First-principles data

The reaction Ge-S + HCl → Ge-Cl + H-S of one molecule with one Ge-S bond in amorphous GeS2 (at one 2.22 Å bond picked as typical, with the attacked Ge bonded to 4 S, and the leaving S to 2 Ge at an angle of 106° to the bond, with the molecule beside it, before it reacts) was studied in r2SCAN+rVV10 (remark: a learned potential made the glass), where its Ge(attacked)–S(leaving) distance equals 2.21 angstrom, its internuclear distance r between the attacked germanium and the chlorine of the attacking molecule equals 3.73 angstrom, its distance d(Cl–H) between the molecule's Cl and the H being transferred equals 1.32 angstrom and its separation between the departing sulfur and the hydrogen being transferred equals 3.33 angstrom.